formula	symmetry	method	formation energy [eV per atom]
K2BeFeO4	I-4	DFT (r2SCAN)	-1.93